r²SCAN gives F_O in amorphous Ga-Zn oxide (Ga:Zn = 5:1) (at an O site originally bonded to Ga at 1.81 Å, Ga at 1.92 Å, Zn at 2.02 Å) (remark: a learned potential made the glass; not checked against measurements; one site in one model) an energy of the oxygen vacancy filling reaction with half a molecule of F2 (defect charge 0 unfilled and +1 filled, Fermi level at the conduction band minimum, negative if favoured) of -4.24 eV and an energy of the oxygen vacancy filling reaction with half a molecule of F2 (defect charge +2 unfilled and +1 filled, Fermi level at the conduction band minimum, negative if favoured) of -5.03 eV.